PBEsol on HSE06 geometries gives a nearest-neighbor N_O–H_i pair in HfSiO4 (I41/amd) (charge +1, spin 1/2, about C1 symmetry, nucleus: O with 1 Si at 1.63 Å and 2 Hf at 2.14 to 2.30 Å, 2.5 Å from the atom with the most spin) (remark: this charge is never the stable one) an isotropic ¹⁷O hyperfine coupling a of -16.4 MHz, an axial ¹⁷O hyperfine coupling b (A∥ = a + 2b) of -19.0 MHz, a quadrupole coupling eQVzz/h of ¹⁷O of -1.89 MHz and a net spin on the atom (in its Voronoi cell) of 0.117 electrons.

r2SCAN with HSE06 band edges gives interstitial Ti in 3C-SiC (F-43m) (in the growth that favours it most, with chemical potentials relative to the elements of -1.51 eV for Ti) (remark: a lower state may be missing; an unsure finite-size correction; not checked against measurements) a formation energy with Fermi level at valence band top (charge +4) of 2.77 eV, a formation energy with Fermi level at valence band top (charge +3) of 3.67 eV and a formation energy with Fermi level in mid gap of 7.01 eV.

DD-PBE0 on r2SCAN geometries predicts that an additional Ru atom in F-doped silica glass (SiOF) with 7% F (q = 0, mean over supercells) (remark: not checked against measurements; the glass is a bond-switching model) has a barrier to migrate 10 Å from its lowest site of 1.02 eV.

CCSD(T)//ωB97X-D3(BJ) (ωB97X-V for some structures) predicts that the gas-phase reaction MoOF4 + cyclo[NHSiH2NHSiH2] → MoO(cyclo[NSiH2NHSiH2])F3 + HF (second reactant: a molecular model of a silazane ring of two Si; surface modeled: silicon nitride) (remark: not checked against measurements; the saddle lies below the separated products; a structure keeps a stray imaginary mode; its basis overbinds saddles with such heavy atoms, so the barrier is probably too low) has an activation enthalpy at 298 K (from separated reactants, singlet path) of 4.0 kJ/mol.

HISS predicts that O interstitial in 1:3:6 (In:Ga:Zn) amorphous In-Ga-Zn oxide (at a site where it rests at charge 0 as a peroxide ion, with O bonded to Ga at 1.94 Å, Ga at 1.97 Å, Zn at 2.35 Å, and O bonded to Zn at 2.06 Å, Zn at 2.32 Å, Zn at 2.49 Å) (remark: a learned potential made the glass; not checked against measurements, and a related check on crystals missed; a single hole may be bound too weakly; one site in one model; a lower form of another sort isn't counted) has a transition level below conduction band (0/-1) of 1.42 eV, a transition level below conduction band (-1/-2) of 2.14 eV, a transition level above valence band (0/-1) of 1.81 eV and a transition level above valence band (-1/-2) of 1.09 eV.

optB88-vdW//r2SCAN+rVV10 gives the reaction MoCl5 → MoCl4* + Cl* at a full inhibitor layer of acetic acid (bound by AcOH + OH* → C2H3O2* + H2O; 3.8 per nm²) on model Ru native oxide: disordered RuO2 overlayer on Ru(0001), 3.8 OH per nm² (surface cell area 1.57 nm²) (remark: not checked against measurements; its electronic state is in doubt; one patch of a glass that a learned potential made; other bonds change too) a transition-state energy (relative to the separated reactants) of -1.24 eV, a shift of the transition-state energy by the inhibitor (inhibited less uninhibited surface, each at its best site) of 0.76 eV and a reaction energy (from the separated reactants to the adsorbed products) of -1.78 eV.

B2GP-PLYP-D3(BJ)//ωB97X-D3(BJ) predicts that bond scission in a free CoCl2(NH3) molecule to form CoCl2 and NH3 (remark: not checked against measurements) has a bond dissociation energy at 0 K of 1.10 eV.

ωB97M-V/SMD//B3LYP-D4 predicts that the aqueous cleavage of the Ge-Ge bond of Ge(GeH3)(OH)2-GeH3 (a cluster model of germanium) by HF with HCl (explicit solvation by 3 extra waters, 1 molar etchant in preassociated form, associative channel) (remark: this method missed its lab check; ωB97M-V's barriers for Ge and SiGe are far above those from measured etch rates) has a gas-phase electronic part of the Gibbs energy barrier at 25 °C of 160.9 kJ/mol, a continuum solvation part of the Gibbs energy barrier at 25 °C of -29.4 kJ/mol, a zero-point part of the Gibbs energy barrier at 25 °C of 1.2 kJ/mol, a thermal enthalpy part of the Gibbs energy barrier at 25 °C of -7.8 kJ/mol and an entropic (-TΔS) part of the Gibbs energy barrier at 25 °C of 14.5 kJ/mol.

ωB97M(2)//PBE0-D3(BJ) predicts that the gas-phase reaction InCl2(NHMe) → InCl2 + NHMe (remark: not checked against measurements) has a bond dissociation enthalpy at 298 K of 263.6 kJ/mol.

B2GP-PLYP-D3(BJ)//ωB97X-D3(BJ) gives the gas-phase ion-pair formation e⁻ + SnMe3(CH2Ph) → SnMe2(CH2Ph)⁺ + CH3⁻ + e⁻ (remark: not checked against measurements) a thermochemical threshold energy at 0 K of 8.92 eV.

r2SCAN+rVV10//rev-vdW-DF2 gives an adlayer of dmbd on Ru(10-11) (0.93 nm² cell, dmbd: 2,3-dimethylbutadiene) (remark: not checked against measurements) a mean adsorption energy per adsorbate (negative if bound) (1.1 per nm²) of -3.13 eV, a mean adsorption energy per adsorbate (negative if bound) (2.2 per nm²) of -2.96 eV and a mean adsorption energy per adsorbate (negative if bound) (3.2 per nm²) of -2.36 eV.

r2SCAN ΔSCF on r2SCAN+rVV10 geometries gives a Cl atom (in Cl3MoO; bonded to Mo) of reacted MoOCl4 (split into Cl3MoO (on Ir) and Cl (on Ir)) on clean Ir(111) (adsorbed at a surface density of 0.98 × 10¹⁴ per cm²) (remark: not checked against measurements; other products may be lower; a charge-transfer final state, so the main line may lie higher) a core-level Cl 2p3/2 binding-energy shift (relative to Cl bonded to Mo in gaseous MoOCl4, after adding the adsorbate-free surface's work function) of -2.25 eV and a final-state (screening) part of the Cl 2p3/2 shift (relative to Cl bonded to Mo in gaseous MoOCl4, after adding the adsorbate-free surface's work function) of -1.96 eV.

LAK on r2SCAN geometries predicts that a Zn atom (neighbours O at 1.89, 1.95, 2.07, 2.21 and 2.43 Å; H at 2.04 Å; nearest metal Ga at 2.81 Å; 2.04 Å from the defect) at interstitial H (charge 0; as H on metal; nearest metals Zn at 2.0 Å, Ga at 2.1 Å, Ga at 2.6 Å, Ga at 2.9 Å and Ga at 3.2 Å) in amorphous 1:4:1 indium-gallium-zinc oxide (remark: a learned potential made the glass; this form is never the stable one in HSE06) has a net s spin on the atom (in its PAW sphere) of -0.007 electrons, a net p spin on the atom (in its PAW sphere) of 0.003 electrons and a net d spin on the atom (in its PAW sphere) of 0.038 electrons.

optB88-vdW//r2SCAN+rVV10 gives tetrakis(dimethylamido)molybdenum adsorbed on a full inhibitor layer of bis(dimethylamino)dimethylsilane (bound by SiMe2(NMe2)2 → SiC4H12N* + C2H6N*; 1.3 per nm²) on clean W(110) (surface cell area 1.48 nm²) (remark: not checked against measurements) a molecular adsorption energy (negative if bound) of -0.84 eV.

LC-ωPBE-D3(BJ)/SMD//B3LYP-D4 gives the aqueous Ge–Si oxidation reaction between H2O2 and the Ge(SiH3)(OH)2–SiH3 molecular cluster model of SiGe (with 2 extra water molecules treated explicitly, 1 mol L⁻¹ etchant, oxidation via a multistep mechanism) (remark: this method missed its lab check; ωB97M-V's barriers for Ge and SiGe are far above those from measured etch rates) a Gibbs energy barrier at 25 °C (largest rise from the reactants or any minimum reached first) of 116.8 kJ/mol and a log10 of the Eyring rate per bond in s⁻¹ (25 °C, 1 mol/L of etchant) of -7.7.

r2SCAN+rVV10 gives the reaction SiH3(NiPr2) → SiH2(NiPr2)* + H* (SiH3(NiPr2) = (diisopropylamino)silane) at a full inhibitor layer of aniline (bound by aniline → C6H6N* + ½ H2; 5.4 per nm²), less one molecule per cell, on clean Cu(111) (surface cell area 1.48 nm²) (remark: not checked against measurements) a reaction energy (from the separated reactants to the adsorbed products) of 1.40 eV.

r2SCAN+rVV10 gives single Cu atom on suspended single-layer 1H-WS2 with one V_S in the top face (binding site reached from above the sheet) a Bader charge of Cu of 0.08 e, a Hirshfeld moment of Cu of 0.13 μB, a net spin moment of 1 μB and a shortest Cu-W distance of 2.58 Å.

transition-state theory on rev-vdW-DF2//r2SCAN+rVV10 gives the reaction RuCp2 → C10H9Ru* + H* (by C-H scission, on the surface's metal atoms; RuCp2 = bis(cyclopentadienyl)ruthenium) at a full inhibitor layer of butanethiol (bound by BuSH → C4H9S* + ½ H2; 5.6 per nm²) on bare TiN(100) (1.78 nm² cell, gas at 10 Pa) (remark: not checked against measurements; from a constrained structure, not a true saddle; the inhibitors move aside, over an unknown barrier; the reference layer relaxed to a lower form; with estimated vibrations) a Arrhenius activation energy of the reaction from the adsorbed state (250 °C) of 5.91 eV, a log10 of the rate constant of the reaction from the adsorbed state in s⁻¹ (250 °C) of -44.2 and a log10 of the reaction probability per collision (250 °C) of -57.8.

ωB97X-D3(BJ) gives gaseous Ga(NMe2)2 (name: bis(dimethylamido)gallium) a Hirshfeld charge on the Ga atom of 0.35 e, a Hirshfeld charge on each dimethylamido ligand of -0.17 e, a Hirshfeld spin population on the Ga atom of 0.72 and a Hirshfeld spin population on each dimethylamido ligand of 0.14.

r2SCAN meta-GGA predicts that a Ga atom (neighbours O at 1.84, 1.86 and 1.92 Å; nearest metal In at 3.00 Å; 1.65 Å from the defect) with the most spin in its sphere at an O vacancy (charge +1; the missing O was bonded to 1 In, 1 Ga and 1 Zn; nearest metals Ga at 1.6 Å, In at 2.3 Å, Zn at 2.6 Å, Ga at 3.4 Å and Zn at 3.5 Å) in amorphous 2:1:1 indium-gallium-zinc oxide (remark: not checked against measurements; a learned potential made the glass; this method's Ga and In couplings were 30 to 70% too small in two measured radicals; the isotropic part lacks core polarization; this form is never the stable one in HSE06) has an isotropic ⁶⁹Ga hyperfine coupling of 1836 MHz, a principal ⁶⁹Ga hyperfine value (smallest in size) of 1763 MHz, a principal ⁶⁹Ga hyperfine value (middle in size) of 1765 MHz and a principal ⁶⁹Ga hyperfine value (largest in size) of 1979 MHz.

HSE06 ΔSCF on r2SCAN+rVV10 geometries gives an In atom (in C2H6In; bonded to 2 C, and to Si of the surface) of the adsorbed product of the step Si-H* + InMe3 → Si-InMe2* + CH4 on Si(100)-(2×1) with two H atoms per dimer, one at each end (adsorbed at a surface density of 0.85 × 10¹⁴ per cm²) (remark: not checked against measurements; the product may have lower forms) a core-level In 3d5/2 binding-energy shift (relative to In bonded to 3 C in gaseous InMe3) of -1.20 eV.

RPBE on rescaled r2SCAN geometries gives a substrate-free layer, 0.77 nm thick, parallel to the (111) plane of RhAl (Pm-3m) (9 atomic layers thick, Al-terminated top and bottom, current in the [1-21] direction at 300 K) (remark: not checked against measurements) a ballistic conductance per width (Fermi level shifted by -0.2 eV) of 5.96 G₀/nm, a ballistic conductance per width (Fermi level shifted by -0.1 eV) of 5.70 G₀/nm, a ballistic conductance per width (Fermi level shifted by +0.1 eV) of 5.79 G₀/nm and a ballistic conductance per width (Fermi level shifted by +0.2 eV) of 6.18 G₀/nm.

rev-vdW-DF2 predicts that the reaction Ti(CH3)* → Ti* + CH3* on Si-terminated C54-TiSi2(111) (remark: this method missed its lab check) has an activation barrier from the adsorbed reactant of 0.33 eV.

r2SCAN + SOC predicts that LuNiGe (Pnma) (r2SCAN-optimized geometry with lattice parameters b < a < c) has a product ρλ of resistivity and mean free path (constant mean free path, along a) of 20.0 ×10⁻¹⁶ Ω m², a product ρλ of resistivity and mean free path (constant mean free path, along b) of 10.5 ×10⁻¹⁶ Ω m², a product ρλ of resistivity and mean free path (constant mean free path, along c) of 25.4 ×10⁻¹⁶ Ω m² and a product ρλ of resistivity and mean free path (constant mean free path, from the conductivity's mean over directions) of 16.3 ×10⁻¹⁶ Ω m².

RPBE//rev-vdW-DF2 predicts that the reaction Al(acac)(CH3)* → Al(acac)* + CH3* on Mo(111) (acac: acetylacetonate) has an activation barrier from the adsorbed reactant of 0.75 eV.

transition-state theory on r2SCAN+rVV10 gives the reaction O-H* + Ru(PhEt)(Et-chd) → O-Ru(PhEt)(Et-chd·H)* (Ru(PhEt)(Et-chd) = (1-ethyl-1,4-cyclohexadiene)(ethylbenzene)ruthenium) at a full inhibitor layer of (dimethylamino)trimethylsilane (bound by SiMe3(NMe2) + H* → SiC3H9* + C2H7N; 2.8 per nm²), less one molecule per cell, on amorphous SiO2 surface with an OH density of 4.1 nm⁻² (lateral cell area 1.45 nm², under 10 Pa of gas) (remark: not checked against measurements; an unconfirmed saddle; one patch of a glass that a learned potential made; the product can fall back, so it assumes a further step that takes 1 s; the slab has a lower form; with estimated vibrations) a log10 of the net rate per site in s⁻¹, ignoring competing reactions (150 °C) of -15.5, a log10 of the net rate per site in s⁻¹, ignoring competing reactions (250 °C) of -15.7 and a log10 of the net rate per site in s⁻¹, ignoring competing reactions (350 °C) of -15.8.

PBEsol (partly with r2SCAN force constants) + T-matrix and Boltzmann transport predicts that V_P in zinc blende AlP (BTE-RTA, T = 300 K, q = +3, n_def = 1e20 cm⁻³, carrier-phonon scattering not included) (remark: the same calculation in r2SCAN missed its lab check on dopants that give free carriers; the defect's scattering is probably a little low; a lower structure may have been missed; this charge state may not be the stable one) has a phonon frequency (below which 50% of the heat is carried) of 1.7 THz and a phonon mean free path (below which 50% of the heat is carried) of 230 nm.

HSE06-D3(BJ)//r2SCAN+rVV10 predicts that the etch step (*Ge)3GeCl + H2O(g) → (*Ge)3Ge(OH) + HCl(g) (H2O replacing Cl) on Ge(111):Cl (1 Cl per top Ge) (cell area 1.25 nm²) (remark: its k-points omit Γ, so the gap may be too wide) has a lowest unoccupied level of the slab (after the step, with any gaseous product gone, relative to vacuum) of -4.74 eV.

LC-ωPBE-D3(BJ)/SMD//B3LYP-D4 predicts that the aqueous cleavage of the Sn-O bond of Sn(OH)3-OSn(OH)3 (a cluster model of SnO2) by H2SO4 (3 further explicit waters, etchant at 1 mol/L, its parts already together, a path on which the metal first binds the new group) (remark: this method missed its lab check; in ωB97M-V/SMD it lies below a neighboring minimum, so is no barrier from that side; includes the metal's uptake of water; the metal may hold too few waters; forms with a further bridge, which can be much lower, were left out) has a Gibbs energy of the second transition state relative to the separated reactants (H transfer, 25 °C) of -94.4 kJ/mol.

ωB97X-D3(BJ) gives gaseous AlH2(OH)⁻ (doublet, anion of: dihydrido(hydroxo)aluminium) (remark: the ion is at best metastable) a highest Hirshfeld spin population on one lone H on the central Al of 0.06 and a Hirshfeld spin population on the hydroxo ligand of 0.07.

r2SCAN+rVV10 predicts that a free-standing (110) slab of monoclinic (P21/c) HfO2 with 6 cation layers (pristine surface) (remark: not checked against measurements; the k-mesh can miss a band edge) has an electron affinity (from the bulk band edge, mean of both faces) of 1.62 eV.

LAK + Boltzmann transport with a constant mean free path predicts that CaAg2 (Imma) (r2SCAN-optimized geometry with lattice parameters a < b < c) (remark: not checked against measurements) has a transverse orbital magnetoresistance Δρ/ρ (averaged over three axes, with field times mean free path at 100 T nm) of 2.6 %, a transverse orbital magnetoresistance Δρ/ρ (averaged over three axes, with field times mean free path at 1000 T nm) of 51 %, a longitudinal orbital magnetoresistance Δρ/ρ (averaged over three axes, with field times mean free path at 100 T nm) of 1.6 % and a longitudinal orbital magnetoresistance Δρ/ρ (averaged over three axes, with field times mean free path at 1000 T nm) of 23 %.